First-principles data

crystal & symmetry & system & theory & remark & result \\
\hline
O vacancy near the o-Hf0.5Zr0.5O2(100)/a-SiO2 interface & - & 4.5 Å from interface 1 on the o-Hf0.5Zr0.5O2 side, site with 2 Hf and 1 Zr neighbours & HSE06 & one site in one model; this method missed its lab check & ε(+2/+1) − E_VBM (orthorhombic Hf0.5Zr0.5O2) 3.99 eV; transition level below conduction band of orthorhombic Hf0.5Zr0.5O2 (+2/+1) 1.57 eV; (+2/+1) charge transition level above the VBM of amorphous SiO2 4.62 eV; trap depth below the conduction band of amorphous SiO2, +2/+1 transition 2.85 eV; ε(+1/0) − E_VBM (orthorhombic Hf0.5Zr0.5O2) 4.20 eV; transition level below conduction band of orthorhombic Hf0.5Zr0.5O2 (+1/0) 1.37 eV \\
otherwise H-covered Si(110) & - & reaction AsH3(g) → AsH2* + H* (dissociative adsorption; AsH2 goes to the Si atom and H to the Ge atom) at two bonded surface atoms (bare Si and bare Ge), 1.25 nm² cell & transition-state theory on HSE06-D3(BJ)//r2SCAN+rVV10 with a CCSD(T) cluster correction & r2SCAN+rVV10 missed its lab check on barriers & log₁₀ of the first-order rate constant for reaction from the adsorbed state, in s⁻¹, at 800 °C 9.6; log₁₀ of the first-order rate constant for reaction from the adsorbed state, in s⁻¹, at 1000 °C 10.1 \\
bare Rh(111) & - & Cl atom (bonded to 3 Rh of the surface; one of 2 alike) of reacted SOCl2 (split into OS (on Rh) and 2 × Cl (on Rh)), coverage 1.01 per nm² & r2SCAN on r2SCAN+rVV10 geometries & other products may be lower & Cl Bader charge (ground state) -0.38 e; net Bader charge of the core-ionized chlorine atom, core-hole charge included 0.00 e; gain in QTAIM electron population of the adsorbate due to the core hole (exaggerates the charge transfer) 0.66 \\
vitreous MgAl2O4 & - & reaction Mg-O + H2O → Mg-OH + H-O of one molecule with one Mg-O bond, one representative site: d(Mg–O) = 2.2 Å, attacked Mg neighbors 5 O, leaving O neighbors 2 Al + 2 Mg, ∠Mg–O–X = 90°, 95°, 106° from this bond & transition-state theory on r2SCAN+rVV10 & not checked against measurements; a learned potential made the glass; other bonds change too; the search is unsure in glasses with a metal; no tunnelling or back reaction & intrinsic rate constant at 400 °C with the molecule in place at the bond (log10 of the value in s⁻¹) 11.1; log10 per-bond rate (s⁻¹, equilibrated with 1 bar of gas, 400 °C) -4.9; intrinsic rate constant at 900 °C with the molecule in place at the bond (log10 of the value in s⁻¹) 12.0; log10 per-bond rate (s⁻¹, equilibrated with 1 bar of gas, 900 °C) -1.0 \\
amorphous InGaZnO4 of low density (5.24 g/cm³) & - & O atom (neighbours Zn at 1.94 Å (which has 4 O), In at 2.09 Å (5 O), Zn at 2.10 Å (4 O), In at 2.23 Å (5 O); 2.66 Å from the defect) at interstitial H (charge 0; as H on metal; nearest metals Zn at 1.8 Å, Ga at 3.1 Å, Zn at 3.2 Å, In at 3.2 Å and In at 3.3 Å) & r2SCAN & a learned potential made the glass; this form is never the stable one in HSE06 & ¹⁷O Fermi contact term -18.0 MHz; ¹⁷O HFC tensor principal value of least magnitude -8.6 MHz; ¹⁷O hyperfine tensor eigenvalue of second-largest magnitude -8.8 MHz; ¹⁷O hyperfine principal value (largest in magnitude) -36.5 MHz \\
CH3CHCH2 adsorbate on RuAl(100), Al-terminated & - & - & RPBE//rev-vdW-DF2 & the same calculation in rev-vdW-DF2 missed its lab check & adsorption energy E_ads (negative = bound) -0.24 eV; E_f (vs. CH4(g), H2(g)) 2.79 eV \\
gas-phase reaction [ZnCl(OH)]2 → 2 ZnCl(OH) & - & - & a collision-limit estimate on CCSD(T)//PBE0-D3(BJ) & not checked against measurements & common logarithm of an upper bound on the high-pressure-limit rate constant in s⁻¹ at 200 °C -2.5; common logarithm of an upper bound on the high-pressure-limit rate constant in s⁻¹ at 300 °C 1.1; common logarithm of an upper bound on the high-pressure-limit rate constant in s⁻¹ at 400 °C 3.7 \\
MgO (100) surface, no adsorbates & - & reaction Mg* + 2 Hacac(g) → Mg vacancy holding 2 H + Mg(acac)2(g) at a top Mg atom (originally bonded to 5 O), 1.41 nm² surface cell & r2SCAN+rVV10 & this method missed its lab check on which materials etch & overall reaction energy, normalized per atom removed -0.11 eV \\
perovskite-type LaAlO3 & - & (001) thin film, -3% in-plane biaxial strain, I4/mcm, pseudocubic setting with a ≤ b, single domain, clamped cell, 0 K & LDA & not checked against measurements & out-of-plane differential permittivity averaged over fields from −1 to +1 MV/cm 28.1; out-of-plane induced polarization at 1 MV/cm 2.40 μC/cm2; volumetric energy storage density (ESD) at 1 MV/cm applied across the film thickness 1.20 J/cm³ \\
isolated P adatom on an unsupported hBN monolayer & - & - & HSE06 & the conduction band edge is a weakly bound state; such values missed their lab check & trap depth Ec − Et (0/+1) 4.93 eV; trap depth Ec − Et (−1/0) 1.54 eV \\
AlN(0001), with NH2 on three in four of the top Al atoms and NH3 on the rest & - & reaction Mo(PhEt)2 → Mo(PhEt)* + PhEt (Mo(PhEt)2 = bis(ethylbenzene)molybdenum), 1.00 nm² cell & rev-vdW-DF2//r2SCAN+rVV10 & not checked against measurements; a structure isn't fully relaxed; the polar slab has an unscreened field & energy of the separated products relative to the separated reactants 1.03 eV \\
ordered InAs0.25P0.75 & P-43m, no. 215 & O_P, ordered alloy & r2SCAN+rVV10 with HSE06 band edges & a charge may not be stable; this method missed its lab check & lower end of the stable charge-state range -1 e \\
Lu-doped polar orthorhombic HfO2 (Pca2₁) with Lu on 6.25% of cation sites and charge-compensating vacancies on 1.56% of O sites & - & no applied stress, random alloy modelled by one Hf30Lu2O63 SQS, single-domain, axis convention: 1 the longest axis, 3 parallel to P on the fluorite-referenced branch & r2SCAN & not checked against measurements & d33 piezoelectric coefficient -1.4 pm/V; d31 piezoelectric coefficient -3.1 pm/V; d32 piezoelectric coefficient -1.8 pm/V; d15 piezoelectric coefficient -2.9 pm/V; d24 piezoelectric coefficient 6.6 pm/V; d33,f with in-plane substrate clamping, along c -2.88 pm/V \\
otherwise H-covered GaN(0001)-2×2 with N adatoms & - & reaction CH3* + H* → CH4(g) (recombinative desorption) at an adatom and the nearest rest atom (N-CH3 and Ga-H), 1.05 nm² cell & rev-vdW-DF2//r2SCAN+rVV10 & r2SCAN+rVV10 missed its lab check on barriers; a spin crossing wasn't calculated; its electronic state is in doubt & activation energy Ea 3.84 eV; reverse activation barrier measured from the adsorbed final state 2.28 eV \\
Gd-doped polar orthorhombic Hf0.5Zr0.5O2 (Pca2₁) with Gd on 6.25% of cation sites and charge-compensating vacancies on 1.56% of O sites & - & (111) film, +1% biaxial strain, one Hf15Zr15Gd2O63 SQS & HSE06 on r2SCAN+rVV10 geometries & not checked against measurements; 4f levels left out & theoretical band-gap energy (counting any defect levels) 4.89 eV \\
methylated amorphous SiO2 with 2.8 × 10¹⁴ Si-CH3/cm² and 1.4 × 10¹⁴ OH/cm² (SiOCH model) & - & full inhibitor layer of ethanol (bound by EtOH → C2H5O* + H*, opening a bond of the surface), 1.45 nm² supercell, coverage of 3.4 molecules/nm² & r2SCAN+rVV10 & one patch of a glass that a learned potential made; sensitive to the site; the slab may have a lower form; this layer may not form & average O-Si distance in the surface bonds 1.63 Å; average total Bader charge of the largest chemisorbed fragment of a molecule -0.83 e; Δμ per cell vs. the uninhibited surface (positive for positive end outward) 0.28 e Å \\